The band of the N-H stretch of NH bonded to Hf and N (one mode per cell) at the reacting site after the step O-HfCl3* + Me2NNH2 → O-HfCl2(NHNMe2)* + HCl (earlier: HfCl4 binds at O-H and loses Cl as HCl) on α-cristobalite SiO2(101) with 4.9 single silanols per nm² (1.6 nm² cell) was studied in r2SCAN+rVV10 (remark: not checked against measurements; the product may have lower forms), where its infrared intensity (per cell, field normal to the surface) equals 3.2 km/mol.